DFT results

At the rev-vdW-DF2 level, the band of the rock of CH2 bonded to C and Si (mixed with the antisymmetric Si-O stretch of O bonded to C and Si; one mode per cell) at the reacting site after the step O-H* + Si(nPr)(OMe)3 → O-Si(nPr)(OMe)2* + MeOH on α-cristobalite SiO<sub>2</sub>(101) surface with 4.9 single silanol groups per nm² (simulation cell of 1.6 nm²) (remark: not checked against measurements; the product may have lower forms; less sure, as it couples to atoms that were held) shows an IR intensity per cell with the field normal to the surface of 0.9 km/mol.

According to rev-vdW-DF2, the band of the twist of CH2 bonded to C and three Mo (mixed with the antisymmetric deformation of CH3 bonded to C; rock of CH3 bonded to C; one mode per cell) at the reacting site after the step ZnEt2 → ZnEt* + Et* on Mo(110) with no preadsorbed species (simulation cell of 1.1 nm²) (remark: not checked against measurements; the product may have lower forms) has an IR intensity per cell with the field normal to the surface of 0.0 km/mol.

According to rev-vdW-DF2, the band of the antisymmetric C-H stretch of CH3 bonded to Si (6 modes per cell) at the reacting site after the step SiMe3(NMe2) → SiMe3* + NMe2* on W(110), with half a layer of O in threefold hollows (2×1) (1.1 nm² cell) (remark: not checked against measurements; the product may have lower forms) has an IR intensity per cell with the field normal to the surface of 12 km/mol.

At the r2SCAN+rVV10 level, the band of the umbrella of SiH3 bonded to Si (mixed with the umbrella of SiH3 bonded to Ge; one mode per cell) at the reacting site after the step Si2H6(g) → SiH3* + SiH3* (at two bonded surface atoms (bare Si and bare Ge)) on H-terminated Si(110) (apart from the reaction site) (simulation cell of 1.3 nm²) (remark: not checked against measurements; the product may have lower forms) shows an IR intensity per cell with the field normal to the surface of 160 km/mol.

At the rev-vdW-DF2 level, the band of the bend of OH bonded to Ga and In (mixed with the antisymmetric deformation of SiH3 bonded to O; the higher in wavenumber of 2 such; 2 modes per cell) at the reacting site before the step O-H* + O-SiH3* → (O)2SiH2* + H2 (earlier: SiH3(NiPr2) binds at O-H and loses NiPr2 as HNiPr2) on amorphous InGaZnO4 with 6.9 OH per nm² (1.2 nm² cell) (remark: not checked against measurements; one small patch, and a learned potential made the glass) shows an IR intensity per cell with the field normal to the surface of 23 km/mol.

According to rev-vdW-DF2, the band of the symmetric Ru-N stretch of N bonded to two C and two Ru (mixed with the motion of the slab's own bonds; one mode per cell) at the reacting site before the step SiMe3* → SiMe2* + Me* (earlier: SiMe3(NMe2) dissociates at its bond to NMe2) on Ru(0001) with no preadsorbed species (simulation cell of 1.0 nm²) (remark: not checked against measurements) has an IR intensity per cell with the field normal to the surface of 0.7 km/mol.

At the rev-vdW-DF2 level, the band of the N-H stretch of hydrogen-bonded NH2 bonded to Hf and Si (the higher in wavenumber of 2 such; one mode per cell) at the reacting site before the step N-HfCl2(NH2)* + NH3 → N-HfCl(NH2)2* + HCl (earlier: HfCl4 binds at N-H and loses Cl as HCl, then NH3 replaces the grafted group's Cl with NH2, releasing HCl) on β-Si3N4(0001) with 6.0 NH2 and 6.0 NH per nm² (1.5 nm² cell) (remark: not checked against measurements) shows an IR intensity per cell with the field normal to the surface of 33 km/mol.

At the GGA-PBEsol level, the band of the antisymmetric Ti-Cl stretch of Cl bonded to Rh and Ti (one mode per cell) at the reacting site after the step TiCl3* → TiCl2* + Cl* (earlier: TiCl4 dissociates at its bond to Cl) on Rh(111) with no preadsorbed species (simulation cell of 1.0 nm²) (remark: not checked against measurements; the product may have lower forms) shows an IR intensity per cell with the field normal to the surface of 0.0 km/mol.

At the r2SCAN+rVV10 level, the band of the Al-F stretch of F bonded to Al and Mo (mixed with the Mo-F stretch of F bonded to Mo; the higher in wavenumber of 2 such; one mode per cell) at the reacting site after the step MoF6 → MoF5* + F* on bare Al(111) (1.1 nm² cell) (remark: not checked against measurements; the product may have lower forms) shows an IR intensity per cell with the field normal to the surface of 2.2 km/mol.

According to GGA-PBEsol, the band of the symmetric C-H stretch of CH3 bonded to C (one mode per cell) at the reacting site after the step Ru(EtCp)2 → C14H17Ru* + H* (Ru(EtCp)2 dissociates at a C-H bond of an ethyl's CH3) on Ir(111) with no preadsorbed species (simulation cell of 1.0 nm²) (remark: not checked against measurements; the product may have lower forms) has an IR intensity per cell with the field normal to the surface of 2.8 km/mol.